Computed values

- beta-Ga2O3 (space group C2/m), Sn on Ga's site next to a vacancy of O, on the Ga site with 6 O neighbours at a mean 2.00 Å and the O site with 4 Ga neighbours at a mean 2.01 Å, net spin 1 μB at charge +2 and 0 μB at charge +1, in a metastable form at charge +2 and +1: DD-r2SCAN (remark: one charge is never the lowest (negative U); the pair isn't bound at some charges) mass-weighted displacement ΔQ between the charge states (+2/+1) 4.14 amu^½ Å, largest displacement of an atom between the charge states (+2/+1) 0.33 Å